Task: estimate the DFT (r2SCAN) result for tetragonal Ca2 Pt1 Si2 [#127].
Answer: Vzz(Pt) 16.2 ×10²¹ V/m² and ηQ(Pt) 0.00

Task: estimate the DFT (r2SCAN) result for La2YAu2 [P4/mbm].
Answer: Vzz(Au) 31.8 ×10²¹ V/m², ηQ(Au) 0.62, Au quadrupolar coupling constant CQ (absolute value) 421 MHz and highest pure quadrupole resonance frequency of gold 223 MHz

Q: What does r²SCAN+rVV10 give for Rb4Au2AsP [Amm2]?
A: The Vzz(Au) is -55.3 ×10²¹ V/m², the ηQ(Au) is 0.04, the Au quadrupolar coupling constant CQ (absolute value) is 732 MHz and the highest pure quadrupole resonance frequency of gold is 366 MHz.

Q: What does DFT (r2SCAN) give for Y2IrPtGa4 [Amm2]?
A: The Vzz(Ir) is 11.1 ×10²¹ V/m², the ηQ(Ir) is 0.35, the Ir quadrupolar coupling constant CQ (absolute value) is 219 MHz, the highest pure quadrupole resonance frequency of iridium is 112 MHz, the Vzz(Pt) is 16.3 ×10²¹ V/m² and the ηQ(Pt) is 0.02.

Task: estimate the r²SCAN+rVV10 result for orthorhombic Ba2 Ca1 Rh1 [#71].
Answer: Vzz(Ba) -2.31 ×10²¹ V/m², ηQ(Ba) 0.56, Ba quadrupolar coupling constant CQ (absolute value) 13.2 MHz, highest pure quadrupole resonance frequency of barium 6.94 MHz, Vzz(Ca) -4.46 ×10²¹ V/m² and ηQ(Ca) 0.07

Task: estimate the r²SCAN+U result for tetragonal F6 Ir1 Li1 Ni1 [#102].
Answer: Vzz(Ir) 6.56 ×10²¹ V/m², ηQ(Ir) 0.56, Ir quadrupolar coupling constant CQ (absolute value) 129 MHz and highest pure quadrupole resonance frequency of iridium 68.0 MHz

Task: estimate the DFT (r2SCAN) result for orthorhombic Ga3 Pt1 Sr2 [#69].
Answer: Vzz(Pt) 32.3 ×10²¹ V/m² and ηQ(Pt) 0.14

Q: What does r²SCAN+rVV10 give for triclinic Cl1 F3 Os1 [#2]?
A: The Vzz(Os) is 48.5 ×10²¹ V/m², the ηQ(Os) is 0.44, the Os quadrupolar coupling constant CQ (absolute value) is 1009 MHz and the highest pure quadrupole resonance frequency of osmium is 521 MHz.

Task: estimate the DFT (r2SCAN) result for La4PtAgAu2 [R-3m].
Answer: Vzz(Pt) 8.02 ×10²¹ V/m², ηQ(Pt) 0.00, Vzz(Au) 3.55 ×10²¹ V/m² and ηQ(Au) 0.00

Q: What does DFT (r2SCAN) give for tetragonal B4 Ir4 Mg1 [#137]?
A: The Vzz(Ir) is -7.13 ×10²¹ V/m² and the ηQ(Ir) is 0.97.

Task: estimate the DFT (r2SCAN) result for orthorhombic Ag1 Pt2 Sr2 [#71].
Answer: Vzz(Pt) 29.8 ×10²¹ V/m² and ηQ(Pt) 0.94

Task: estimate the DFT (r2SCAN) result for tetragonal Au1 Hf1 Zr1 [#107].
Answer: Vzz(Hf) 2.83 ×10²¹ V/m², Hf quadrupolar coupling constant CQ (absolute value) 230 MHz and highest pure quadrupole resonance frequency of hafnium 49.4 MHz

Q: What does DFT (r2SCAN) give for tetragonal Li6 N4 Os1 [#137]?
A: The Vzz(Os) is 28.6 ×10²¹ V/m², the ηQ(Os) is 0.00, the Os quadrupolar coupling constant CQ (absolute value) is 594 MHz and the highest pure quadrupole resonance frequency of osmium is 297 MHz.

Q: What does DFT (r2SCAN) give for MgCoIr [Imma]?
A: The Vzz(Ir) is -26.4 ×10²¹ V/m², the ηQ(Ir) is 0.30, the Ir quadrupolar coupling constant CQ (absolute value) is 520 MHz and the highest pure quadrupole resonance frequency of iridium is 264 MHz.

Task: estimate the DFT (r2SCAN) result for triclinic Pt1 Rh3 W1 [#2].
Answer: Vzz(Pt) -2.78 ×10²¹ V/m² and ηQ(Pt) 0.80

Task: estimate the DFT (r2SCAN) result for orthorhombic Ag1 Ba1 Ca2 [#63].
Answer: Vzz(Ba) 2.99 ×10²¹ V/m², ηQ(Ba) 0.65, Ba quadrupolar coupling constant CQ (absolute value) 17.1 MHz, highest pure quadrupole resonance frequency of barium 9.11 MHz, Vzz(Ca) 1.13 ×10²¹ V/m² and ηQ(Ca) 0.42